Computed values

| Formula | Symmetry | Case | Functional | Remark | Isotropic ⁶⁹Ga hyperfine coupling a [MHz] | Axial ⁶⁹Ga hyperfine coupling b (A∥ = a + 2b) [MHz] |
|---|---|---|---|---|---|---|
| β-Ga2O3 | C2/m, No. 12 | (Be_Ga + S_O) complex, charge 0, spin 1/2, on the Ga site with 4 O at a mean 1.84 Å and the O site with 3 Ga at a mean 1.91 Å, about Cs symmetry, nucleus: Ga with 5 O at 1.93 to 2.11 Å and 1 S at 2.32 Å, 2.32 Å from the atom with the most spin, mean of 2 alike | r2SCAN on HSE06 geometries | this charge is never the stable one; the isotropic part lacks core polarization; in a test radical the isotropic part was over 25% off the all-electron value | -54.2 | -1.16 |